At the HSE06 level, Pt$_{Sn}$ in rutile stannic oxide (charge +1, spin 1/2, about D2h symmetry, nucleus: Sn with 6 O at 2.06 to 2.07 Å, 5.87 Å from the atom with the most spin, mean of 4 alike) (remark: the isotropic part lacks core polarization) shows a principal ¹¹⁹Sn hyperfine value (smallest in size) of 2.19 MHz, a principal ¹¹⁹Sn hyperfine value (middle in size) of 2.39 MHz and a principal ¹¹⁹Sn hyperfine value (largest in size) of 2.40 MHz.